{"compound": "HfSi2", "space_group": "Cmcm", "system": "free-standing 0.92 nm diameter [100] nanowire, 15 atoms per repeat, as Hf5Si10", "method": "r2SCAN", "remark": "partly reconstructed from the ideal cut; magnetic here, unlike the bulk, perhaps spuriously", "average bond length change upon relaxation from the ideal cut [%]": -1.9, "largest center-to-center distance between atoms across the nanowire [angstrom]": 7.9}